DFT results

When the reaction Si-O + HBr → Si-Br + H-O of one molecule with one Si-O bond in amorphous SiO₂ with one OH group per six Si atoms (Si₃₆O₇₅H₆ model) (one typical site, d(Si–O) = 1.61 Å, ∠Si–O–Si = 156°, attacked Si coordination 4 O, leaving O coordination 2 Si, molecule not yet present) is calculated with r2SCAN+rVV10 (remark: the glass is a bond-switching model), the Bader charge of the attacked Si is 3.27 e and the Bader charge of the leaving O is -1.63 e.

When the reaction Si-O + NH3 → Si-NH2 + H-O of one molecule with one Si-O bond in Hf₂Si₂O₅N₂ in the amorphous state (at one 1.61 Å bond picked for a low product, with the attacked Si bonded to 3 O and 1 N, and the leaving O to 1 Si and 1 Hf at an angle of 97° to the bond, before the molecule comes) is calculated with r2SCAN+rVV10 (remark: a learned potential made the glass), the Bader charge of the attacked Si is 3.19 e and the Bader charge of the leaving O is -1.50 e.

When the reaction Si-O + HBr → Si-Br + H-O of one molecule with one Si-O bond in low-k organosilicate glass (SiCOH) with a 1:3 CH3:Si ratio (Si₃₀C₁₀O₅₅H₃₀ supercell) (one typical site, d(Si–O) = 1.62 Å, ∠Si–O–Si = 137°, attacked Si coordination 4 O, leaving O coordination 2 Si, molecule not yet present) is calculated with r2SCAN+rVV10 (remark: the glass is a bond-switching model), the Bader charge of the attacked Si is 3.27 e and the Bader charge of the leaving O is -1.63 e.

When the reaction Si-C + H2 → Si-H + H-C of one molecule with one Si-C bond in Si₄₆N₃₂C₂₆H₂₈ model of a-SiCN:H at 21 at% H (at one 1.96 Å bond picked as typical, with the attacked Si bonded to 3 N and 1 C, and the leaving C to 4 Si at angles of 111°, 122° and 127° to the bond, with the molecule beside it, before it reacts) is calculated with r2SCAN+rVV10 (remark: the glass is a bond-switching model), the Bader charge of the attacked Si is 2.93 e, the Bader charge of the leaving C is -2.66 e, the Bader charge of the molecule's attacking H is -0.01 e and the Bader charge of the transferred H is -0.01 e.